compound, space group, functional, result
Ti6Rh5Pd, Immm, DFT-r2SCAN, Vzz(Pd) 4.85 ×10²¹ V/m²; EFG asymmetry parameter η at the Pd site 0.11; magnitude of e²qQ/h at the Pd site 77.4 MHz; highest nuclear quadrupole resonance frequency of palladium 23.2 MHz
TaHSeS, R3m, r²SCAN+rVV10, Vzz(Ta) -7.90 ×10²¹ V/m²; EFG asymmetry parameter η at the Ta site 0.00; magnitude of e²qQ/h at the Ta site 605 MHz; highest nuclear quadrupole resonance frequency of tantalum 130 MHz; Vzz(H) -0.86 ×10²¹ V/m²; EFG asymmetry parameter η at the H site 0.00
MnInBr2Cl, P21/m, r²SCAN+U+rVV10, Vzz(Mn) 0.85 ×10²¹ V/m²; EFG asymmetry parameter η at the Mn site 0.53; magnitude of e²qQ/h at the Mn site 6.80 MHz; highest nuclear quadrupole resonance frequency of manganese 1.95 MHz; Vzz(In) -3.21 ×10²¹ V/m²; EFG asymmetry parameter η at the In site 0.30
TlSrBr2Cl, Cmcm, r²SCAN+rVV10, Vzz(Br) -4.60 ×10²¹ V/m²; EFG asymmetry parameter η at the Br site 0.14; magnitude of e²qQ/h at the Br site 34.4 MHz; highest nuclear quadrupole resonance frequency of bromine 17.2 MHz; Vzz(Cl) -0.94 ×10²¹ V/m²; EFG asymmetry parameter η at the Cl site 0.12
CoMn5Se12, C2/m, r²SCAN+rVV10, Vzz(Co) 0.35 ×10²¹ V/m²; EFG asymmetry parameter η at the Co site 0.00; magnitude of e²qQ/h at the Co site 3.59 MHz; highest nuclear quadrupole resonance frequency of cobalt 0.770 MHz
Hf4MoIn3, P4/mmm, DFT-r2SCAN, Vzz(Mo) 14.7 ×10²¹ V/m²; EFG asymmetry parameter η at the Mo site 0.00; magnitude of e²qQ/h at the Mo site 7.79 MHz; highest nuclear quadrupole resonance frequency of molybdenum 2.34 MHz
C10H10CuN2O6P2, P-1, r²SCAN+rVV10, Vzz(Cu) -11.8 ×10²¹ V/m²; EFG asymmetry parameter η at the Cu site 0.12; magnitude of e²qQ/h at the Cu site 62.8 MHz; highest nuclear quadrupole resonance frequency of copper 31.5 MHz
K2Zn(SeO4)2·6H2O, P21/c, DFT-r2SCAN, Vzz(K) 0.65 ×10²¹ V/m²; EFG asymmetry parameter η at the K site 0.85; magnitude of e²qQ/h at the K site 0.951 MHz; highest nuclear quadrupole resonance frequency of potassium 0.529 MHz; Vzz(Zn) -4.13 ×10²¹ V/m²; EFG asymmetry parameter η at the Zn site 0.06
KTl2CrCl6, P21/c, r²SCAN+U+rVV10, Vzz(Cr) 0.145 ×10²¹ V/m²; EFG asymmetry parameter η at the Cr site 0.67; magnitude of e²qQ/h at the Cr site 0.526 MHz; highest nuclear quadrupole resonance frequency of chromium 0.282 MHz
YbCN3H3, P63/m, DFT-r2SCAN, Vzz(H) 3.70 ×10²¹ V/m²; EFG asymmetry parameter η at the H site 0.12; magnitude of e²qQ/h at the H site 0.256 MHz; highest nuclear quadrupole resonance frequency of hydrogen 0.200 MHz
Rb8O3Cl2, C2/m, r²SCAN+rVV10, Vzz(Cl) 0.42 ×10²¹ V/m²; EFG asymmetry parameter η at the Cl site 0.56; magnitude of e²qQ/h at the Cl site 0.820 MHz; highest nuclear quadrupole resonance frequency of chlorine 0.431 MHz
PdAu2O4, P4/ncc, DFT-r2SCAN, Vzz(O) -17.3 ×10²¹ V/m²; EFG asymmetry parameter η at the O site 0.25; magnitude of e²qQ/h at the O site 10.7 MHz; highest nuclear quadrupole resonance frequency of oxygen 3.17 MHz
Ag3InHfTe4, P-43m, r²SCAN+rVV10, Vzz(Ag) -2.82 ×10²¹ V/m²; EFG asymmetry parameter η at the Ag site 0.00; Vzz(In) 0.00 ×10²¹ V/m²; Vzz(Hf) 0.00 ×10²¹ V/m²; Vzz(Te) -8.30 ×10²¹ V/m²; EFG asymmetry parameter η at the Te site 0.00
CrGeVO6, P42nm, r²SCAN+U, Vzz(Cr) 0.29 ×10²¹ V/m²; EFG asymmetry parameter η at the Cr site 0.06; magnitude of e²qQ/h at the Cr site 1.04 MHz; highest nuclear quadrupole resonance frequency of chromium 0.520 MHz; Vzz(Ge) 5.17 ×10²¹ V/m²; EFG asymmetry parameter η at the Ge site 0.41
Li4RuH6, R-3c, DFT-r2SCAN, Vzz(Ru) 1.76 ×10²¹ V/m²; EFG asymmetry parameter η at the Ru site 0.00; magnitude of e²qQ/h at the Ru site 19.6 MHz; highest nuclear quadrupole resonance frequency of ruthenium 5.87 MHz; Vzz(H) 0.93 ×10²¹ V/m²; EFG asymmetry parameter η at the H site 0.09
SbO2F, Pnna, DFT-r2SCAN, Vzz(Sb) -24.5 ×10²¹ V/m²; EFG asymmetry parameter η at the Sb site 0.49; magnitude of e²qQ/h at the Sb site 322 MHz; highest nuclear quadrupole resonance frequency of antimony 92.5 MHz; Vzz(O) 11.6 ×10²¹ V/m²; EFG asymmetry parameter η at the O site 0.86